Crystal & Space group & Case & Method & Remark & Result \\
\hline
rhombohedral YOF & R-3m & P on O's site, in the growth that favours it most, with chemical potentials relative to the elements of -0.05 eV for P and -4.14 eV for O & r2SCAN with HSE06 band edges & not checked against measurements & E_form at the VBM (q = +2) -1.26 eV; E_form at the VBM (q = +1) 1.48 eV; E_form at the VBM (q = 0) 4.84 eV; E_form at the VBM (q = -1) 8.12 eV; energy of defect formation with the Fermi level at the gap centre 4.80 eV \\
H + Hf system (two neutral atoms in free space) & - & lowest-energy electronic state found & scalar-relativistic r2SCAN & - & E(next) − E(lowest) for the electron configurations found at R = 1.4 Å 0.06 eV \\
the gas-phase dissociation HfF2(OH)2 → HfF2(OH) + OH & - & - & CCSD(T)//ωB97X-D3(BJ) & not checked against measurements & D_0 5.77 eV \\
bilayer of a-HfO2 on top of a-InGa3Zn2O8 & - & O vacancy (charge 0; 2.5 Å into the amorphous InGa3Zn2O8 from the interface; nearest its centre are Zn at 1.6 Å, In at 1.6 Å and Ga at 2.1 Å) in a stack & PBEsol on HSE06 geometries & atoms' shifts narrowly missed their lab check; one small model of the interface & defect-induced Zn 2p core-level binding energy shift (initial-state approximation, single atom at 3.4 Å from the defect centre, higher-valued of 2 groups there) 0.12 eV; initial-state O 1s XPS shift produced by the defect at a single atomic site 3.4 Å from its center 0.08 eV; initial-state O 1s XPS shift produced by the defect at a single atomic site 3.5 Å from its center 0.03 eV \\
the gas-phase ligand exchange SiH3N(CH3)2 + AlH(CH3)2 → SiH4 + Al(N(CH3)2)(CH3)2 & - & - & ωB97X-D3(BJ) & - & distance between the Si and N atoms of the reacting bond in the first reactant 1.72 Å; Si–N Mayer bond order in the first reactant (reacting bond) 1.11; Hirshfeld charge q_Si in reactant 1 0.34 e; d(Al–H) of the reacting bond in the second reactant 1.59 Å; MBO of the reacting Al–H bond in reactant 2 0.94; Hirshfeld charge on Al in the second reactant 0.55 e \\
tantalum disilicide & P6222, #180 & cobalt diffusing by the vacancy mechanism, replacing tantalum, paired with a vacancy on the Ta sublattice, rich limits from elemental solids or vacancy formation energy falling to zero, secondary compounds ignored & optB86b-vdW on r2SCAN geometries & the same calculation in r2SCAN missed its lab check; an upper bound; a lower path may be missing; diffusion in real samples may be far faster & activation energy of diffusion with equilibrium vacancies, Ta-rich 7.97 eV; activation energy of diffusion with equilibrium vacancies, Si-rich 6.61 eV \\
reaction Sc(MeCp)3* → Sc(cyclo[C(CH2)CHCHCHCH])(MeCp)2* + H* on Al/Sc-terminated Al3Sc(111) & - & - & RPBE//rev-vdW-DF2 & this method puts whole depositions too far uphill; a bond is so stretched that an adsorbate may be little more than its pieces & reaction energy with each species adsorbed separately 0.68 eV \\
amorphous SiO2 with 4.1 OH per nm² & - & reaction Ru(tmm)(CO)3 → Ru(tmm)(CO)2* + CO (Ru(tmm)(CO)3 = tricarbonyl(trimethylenemethane)ruthenium) at a full inhibitor layer of pivalic acid (bound by tBuCOOH + OH* → C5H9O2* + H2O; 2.8 per nm²), less one molecule per cell,, 1.45 nm² cell, gas at 10 Pa & transition-state theory on r2SCAN+rVV10 & not checked against measurements; one patch of a glass that a learned potential made; the slab has a lower form; with estimated vibrations & log10(net TOF / s⁻¹) at 150 °C, without competing reactions -16.1; log10(net TOF / s⁻¹) at 250 °C, without competing reactions -13.3; log10(net TOF / s⁻¹) at 350 °C, without competing reactions -11.5 \\
clean W(110) & - & reaction HfCp(NMe2)3 → Hf(C5H5)(NMe2)2* + NMe2* (HfCp(NMe2)3 = (cyclopentadienyl)tris(dimethylamido)hafnium) at a full inhibitor layer of butylphosphonic acid (bound by BuPO3H2 → PC4H10O3* + ½ H2; 5.4 per nm²), less one molecule per cell,, A = 1.48 nm², P = 10 Pa & transition-state theory on rev-vdW-DF2//r2SCAN+rVV10 & not checked against measurements; a surface atom is drawn up, over an unknown barrier; from a constrained structure, not a true saddle; the final products' energy is unknown; the inhibitors move aside, over an unknown barrier; the reference layer relaxed to a lower form; with estimated vibrations & log10(net TOF / s⁻¹) at 150 °C, without competing reactions -116.0; log10(net TOF / s⁻¹) at 250 °C, without competing reactions -95.2; log10(net TOF / s⁻¹) at 350 °C, without competing reactions -81.1 \\
AlMe2Cl adsorbed on bare Si0.5Ge0.5(100), with buckled dimers (p(2×2)) & - & coverage 0.82 per nm², intact & HSE06-D3//r2SCAN+rVV10 & the same calculation in r2SCAN+rVV10 missed its lab check; one random arrangement of the alloy; at best metastable, as a reacted form is lower in r2SCAN+rVV10 & adsorption energy referenced to half a gas-phase [AlMe2Cl]2 molecule -1.25 eV \\
gas-phase dissociative ionization e⁻ + SiCl3(NHMe) → SiCl2(NHMe) + Cl⁺ + 2 e⁻ & - & - & r2SCAN-D4//ωB97X-D3(BJ) & not checked against measurements & thermodynamic threshold energy at 0 K 17.64 eV \\
gas-phase oxidative addition Ru(cymene) + H2 → RuH2(cymene) & - & cymene: p-cymene & ωB97X-D3(BJ) (ωB97X-V for some structures) & - & ΔS of reaction at 1 bar and 298 K -132.3 J/(mol K); reaction zero-point energy change ΔE_ZPE 19.5 kJ mol⁻¹ \\
reaction NiCp(NO)(g) + AlI3(g) + 9/2 H2(g) → NiAl(s) + CpH(g) + NH3(g) + H2O(g) + 3 HI(g) & - & - & RPBE//rev-vdW-DF2 & this method missed its lab check, putting depositions too far uphill & E_elec(products) − E_elec(reactants) -1.69 eV; reaction free energy at 200 °C with each gas at 1 bar -1.20 eV; reaction free energy at 300 °C with each gas at 1 bar -1.20 eV; reaction free energy at 400 °C with each gas at 1 bar -1.18 eV \\
underdense amorphous InGaZnO4 of density 5.24 g/cm³ & - & O atom (bonded to 2 In and 1 Ga; 3.17 Å from the defect) at interstitial H (charge -1; as a hydroxyl; nearest metals Zn at 2.5 Å, In at 2.5 Å, In at 2.6 Å, Zn at 2.6 Å and In at 3.6 Å) & LAK on r2SCAN geometries & such values missed their lab check; a learned potential made the glass; metals trap two of the electrons, and in HSE06 such forms are almost never as stable as charge +1; includes a lasting rearrangement of the glass & ¹⁷O C_Q 4.42 MHz \\
amorphous Al2O3 on amorphous In3GaZn2O8 & - & O atom (bonded to 1 H at 1.00 Å, 1 Zn at 2.11 Å and 2 In at 2.17 to 2.21 Å; bonded to the added H; 7.3 Å into the amorphous In3GaZn2O8 from the interface) at an O vacancy with added 2 H (charge +2; 6.0 Å into the amorphous In3GaZn2O8 from the interface) in a stack & r2SCAN ΔSCF on HSE06 geometries & atoms' shifts narrowly missed their lab check; one small model of the interface; includes a wider rearrangement of the stack; the passivant doesn't stay bonded at the defect & change in the same atom's O 1s binding energy on introducing the defect 2.77 eV \\
substitutional Mg at the Hf site in an amorphous HfO2 stack between TiN(001) electrodes with 5.2 extra O/nm² & - & 3.1 Å from the electrode's outer plane at interface 1, in the amorphous HfO2, at a site bonded to 1 N + 7 O, 8.6×10¹³ per cm² & r2SCAN & one site in one model & number of electrons donated to the metal gate by the defect, Bader partitioning -0.70; d(Mg–O), shortest bond of the Mg atom 1.91 Å; Bader charge of the Mg atom 1.77 e \\
InCl3 + SiH2Cl2 → InHCl2 + SiHCl3 (gas-phase ligand exchange) & - & - & ωB97X-D3(BJ) & - & length of the new indium–hydrogen bond in the first reaction product 1.69 Å; Mayer bond order of the new In-H bond in the first product 0.95; partial atomic charge (Hirshfeld) on In in product 1 0.62 e; new Si–Cl bond length in the second product 2.03 Å; MBO of the newly formed Si–Cl bond in product 2 1.22; Hirshfeld atomic charge of Si in the second reaction product 0.35 e \\
homogeneous gas-phase silylation step SiCl(CH3)3 + SiH4 → CH3SiCl(CH3)SiH3 + CH4 & - & - & transition-state theory with Eckart tunneling on r2SCAN-D4//ωB97X-D3(BJ) & not checked against measurements & common logarithm of the high-pressure limiting rate coefficient in cm³ molecule⁻¹ s⁻¹ at 100 °C -53.1; common logarithm of the high-pressure limiting rate coefficient in cm³ molecule⁻¹ s⁻¹ at 200 °C -44.8; common logarithm of the high-pressure limiting rate coefficient in cm³ molecule⁻¹ s⁻¹ at 300 °C -39.3; common logarithm of the high-pressure limiting rate coefficient in cm³ molecule⁻¹ s⁻¹ at 400 °C -35.4 \\
amorphous In-Ga-Zn oxide (In:Ga:Zn = 4:2:3) & - & Zn atom (bonded to 5 O; 3.43 Å from the defect) at an O vacancy (charge +2; the missing O was bonded to 2 In, 1 Ga and 1 Zn; nearest metals Ga at 2.0 Å, In at 2.1 Å, In at 2.5 Å, Zn at 2.6 Å and Zn at 3.2 Å) & LAK on r2SCAN geometries & such values missed their lab check; a learned potential made the glass & ⁶⁷Zn C_Q -11.8 MHz \\
gas-phase dissociative electron attachment e⁻ + Si(NH2)(OMe)3 → Si(NH2)(OMe)2⁻ + OCH3 & - & - & r2SCAN-D4//ωB97X-D3(BJ) & not checked against measurements & thermodynamic threshold energy at 0 K 3.91 eV \\
h-BN-like AlN with 25% Lu substitution on the cation sublattice, layers constrained to be planar & - & zero stress, one Al36Lu12N48 special quasirandom structure (SQS) & r2SCAN+rVV10 & - & mean Bader charge on Al atoms 2.51 e; mean Bader charge on Lu atoms 1.93 e; mean Bader charge on N atoms -2.36 e \\
substrate-free ZrO2 film 5 cation layers thick, cut parallel to the (001) plane of the non-polar Pbcn crystal & - & 5.0 x 5.6 x 5.2 Å reference cell for hkl, uncovered surfaces & r2SCAN+rVV10 & not checked against measurements; the Pbcn crystal isn't quite a minimum & ⟨q_Bader⟩ of cations in cation layer 1 (numbered from the higher-E_vac side) 2.58 e; ⟨q_Bader⟩ of cations in cation layer 2 (numbered from the higher-E_vac side) 2.66 e; ⟨q_Bader⟩ of cations in cation layer 3 (numbered from the higher-E_vac side) 2.68 e; ⟨q_Bader⟩ of cations in cation layer 4 (numbered from the higher-E_vac side) 2.68 e; ⟨q_Bader⟩ of cations in cation layer 5 (numbered from the higher-E_vac side) 2.62 e \\
N(CH3)2(ads) → CH3NCH2(ads) + H(ads) on CoSi(100) with mixed Co/Si termination & - & - & rev-vdW-DF2 & - & C-H separation at the saddle point for the dissociating bond 1.67 Å; transition-state imaginary-mode wavenumber with immobile slab atoms, sign dropped 692 1/cm; net atomic Bader charges summed over the adsorbate in the transition state -0.57 e; E_ZPE(TS) − E_ZPE(IS) -0.14 eV \\
the reaction Mo(CH2CHCH2)Cp(CO)2* → MoCp(CO)2* + CH2CHCH2* on Mo(110) precovered with 1.7 CH2CHCH2 per nm² & - & 1.75 nm² cell & r2SCAN+rVV10//rev-vdW-DF2 & the same calculation in rev-vdW-DF2 missed its lab check on clean surfaces' barriers & transition-state energy relative to the gas-phase reactant -5.02 eV \\